Simulation summary

crystal  system  functional  remark  O 1s core-level shift (CLS) from the mean O binding energy in the pristine film [eV]
amorphous 1:1:2 indium-gallium-zinc oxide  O atom (neighbours Zn at 1.96 Å (which has 4 O), Zn at 2.04 Å (4 O), In at 2.15 Å (6 O), In at 2.15 Å (5 O)), defect-free, quenched sample 6  HSE06 ΔSCF on r2SCAN geometries  not checked against measurements; a learned potential made the glass  0.05